DFT results

According to PBE0-D3(BJ)/SMD//B3LYP-D4, the aqueous oxidation of the Si-Si bond of Si(SiH3)2(OH)-SiH3 (a cluster model of silicon) by H2O2 with H3O⁺ (3 further explicit waters, etchant at 1 mol/L, its parts already together, an alternative to the lowest path found, multistep oxidation) (remark: this method missed its lab check) has a Gibbs free energy of activation ΔG‡ at 25 °C for the greatest climb from the reactants or any previously reached minimum of 115.2 kJ mol⁻¹.
According to ωB97M-V/SMD//B3LYP-D4, H₂O₂ oxidation of the Si-H bond in Si(NH₂)₃-H, a cluster model of hydrogen-rich nitride or polysilazane, in water (3 further explicit waters, etchant at 1 mol/L, an alternative to the lowest path found, multistep oxidation) (remark: this method missed its lab check; the vibrations don't confirm a saddle; probably too high, as this functional overestimates saddles with a long O-O bond) has a Gibbs free energy of activation ΔG‡ at 25 °C for the greatest climb from the reactants or any previously reached minimum of 99.5 kJ mol⁻¹.